Crystal & Space group & Case & Theory & Remark & Hole conductivity effective mass (directional harmonic mean) [mₑ] \\
\hline
BaAl₂PbO₆ & R-3, rhombohedral & - & PBEsol & - & 1.614 \\
magnesium metatitanate (MgTiO₃) & P4mm, tetragonal & lattice fixed to that of MgHfO₃ & LDA+U & doubtful & 1.716 \\